First-principles data

orthorhombic Al$_4$SnO$_7$ (aluminum tin oxide) (#31), oxygen-site fluorine, site 4b at 0.15 0.2 0.66 by r2SCAN with HSE06 band edges → transition level above valence band (+1/0) 3.68 eV, transition level below conduction band (+1/0) 0.98 eV
orthorhombic EuNi$_5$As$_3$ (europium nickel arsenide) (#63), (021) facet, outermost layer half a plane of Ni, subsurface Eu by DFT-r2SCAN → tensile surface stress averaged over directions 0.8 N/m
Sr1.5Ca0.5CuO3 (Immm), random alloy by DFT-r2SCAN → formation energy -2.33 eV/atom
Sr3Sc4O9 (R3), O vacancy, site 9b at 0.01 0.57 0.03 by r2SCAN with HSE06 band edges (remark: The perfect crystal gains by a distortion that a defect or a carrier set off in another calculation, so it is probably unstable at 0 K, and these numbers are for the undistorted form) → transition level above valence band (+2/+1) 3.60 eV, transition level below conduction band (+2/+1) 1.47 eV, transition level above valence band (+1/0) 4.05 eV, transition level below conduction band (+1/0) 1.01 eV, transition level above valence band (0/-1) 4.59 eV, transition level below conduction band (0/-1) 0.48 eV